Simulation summary

| compound | symmetry | system | functional | remark | formation enthalpy [eV atom⁻¹] |
|---|---|---|---|---|---|
| tetragonal Al1 Ga1 N6 Sc4 | P4/nmm | superlattice with 2/2 periodicity | PBE | doubtful: it includes the strain energy of another functional's geometry | -1.42 |
| hexagonal C1 Hf1 N1 Zr1 | P-6m2 | superlattice with 2/2 periodicity | PBE | - | -1.22 |
| orthorhombic Li2 S1 Se1 V1 | Cmm2 | superlattice with 2/2 periodicity | PBE | doubtful: it includes the strain energy of another functional's geometry | -0.83 |
| KLaTiRuO6 | P4/mmm | 2 + 2 superlattice | PBEsol | - | -2.50 |
| tetragonal ordered Sc0.5Ga0.5N | P4/mmm | - | SevenNet-0 (machine-learned potential) | - | -1.03 |
| rhombohedral Mo1 S1 Te1 | R3m | - | PBE+D3(BJ) | - | -0.59 |
| orthorhombic ordered TaNbCTe0.5S0.5 | Pmn2_1 | superlattice with 2/2 periodicity | PBEsol | doubtful: it includes the strain energy of another functional's geometry | -0.34 |
| orthorhombic ordered Zr0.5Ti0.5TaW | Pmma | superlattice with 1/1 periodicity | r2SCAN | - | 0.16 |
| orthorhombic Ta1 W2 | Fmmm | - | MACE-MPA-0 (machine-learned potential) | - | -0.06 |
| monoclinic As1 I2 S2 Sb1 | P2_1/m | superlattice with 2/2 periodicity | WC | doubtful: it includes the strain energy of another functional's geometry | -0.36 |
| CuPt-type GaSb0.5As0.5 | - | - | r2SCAN | doubtful: it includes the strain energy of another functional's geometry | -0.30 |
| monoclinic ordered RuGe0.5Si0.5 | P2_1 | - | PBEsol | doubtful: it includes the strain energy of another functional's geometry | -0.48 |
| trigonal ordered PbSi0.5Ge0.5C2 | P3m1 | superlattice with 1/1 periodicity | PBE+D3(BJ) | - | 0.97 |
| monoclinic Br1 Cl1 Pd1 | Cc | superlattice with 1/1 periodicity | rev-vdW-DF2 | - | -0.53 |
| Sb2SeTe2 | - | sheet | r2SCAN+D3(BJ) | doubtful: it includes the strain energy of another functional's geometry | -0.09 |
| tetragonal Cl6 Cs2 Pb1 Sn1 | P4/mmm | superlattice with 2/2 periodicity | PET-OMat-S (machine-learned potential) | - | -1.66 |
| rhombohedral Co1 Ge2 Ni1 Si2 | R-3m | superlattice with 2/2 periodicity | MS2 | doubtful: it includes the strain energy of another functional's geometry | -0.23 |
| monoclinic Pd1 Pt1 Se2 Te2 | P2/m | superlattice with 1/1 periodicity | rSCAN | doubtful: it includes the strain energy of another functional's geometry | -0.35 |
| PtRuNi2Si4 | Pm | - | revPBE | doubtful: it includes the strain energy of another functional's geometry | -0.54 |
| orthorhombic Au3 Ir4 Pd3 | Pmmn | superlattice with 2/2 periodicity | MACE-MPA-0 (machine-learned potential) | - | 0.29 |
| trigonal Br3 I3 Mg1 Sn2 | P-31m | superlattice with 2/2 periodicity | LDA | - | -1.08 |
| tetragonal Be2 Co1 Fe2 Ni1 Si2 | P-4m2 | superlattice with 2/2 periodicity | PBEsol | - | -0.60 |
| ordered PtS0.5Te0.5 | - | freestanding sheet | LDA | doubtful: it includes the strain energy of another functional's geometry | -0.23 |
| In2NaLiO2 | P4/mmm | 2 + 2 superlattice | MACE-MPA-0 (machine-learned potential) | - | -1.11 |
| monoclinic S2 Se2 Sn1 Ta1 | Pm | superlattice with 1/1 periodicity | r2SCAN | doubtful: it includes the strain energy of another functional's geometry | -0.73 |
| rhombohedral ordered YSc0.5In0.5N2 | R-3m | superlattice with 1/1 periodicity | PET-MAD-S 1.6 (machine-learned potential) | - | -1.53 |
| SnPbP2 | P2/m | 1 + 1 superlattice | LDA | doubtful: it includes the strain energy of another functional's geometry | 0.09 |
| orthorhombic Mo1 Ta1 Zr1 | Cmme | superlattice with 2/2 periodicity | PBE | - | 0.05 |
| monoclinic ordered Al0.5Ga0.5P0.5As0.25Sb0.25 | C2 | superlattice with 1/1 periodicity | PET-OMat-S (machine-learned potential) | - | -0.37 |
| BaSrCd4As4 | P-3m1 | 2 + 2 superlattice | LDA | doubtful: it includes the strain energy of another functional's geometry | -0.66 |
| rhombohedral ordered Mo0.25W0.75 | R-3m | - | PBE | - | -0.01 |
| monoclinic Al1 O3 Sc1 | Cm | - | PBEsol | - | -3.24 |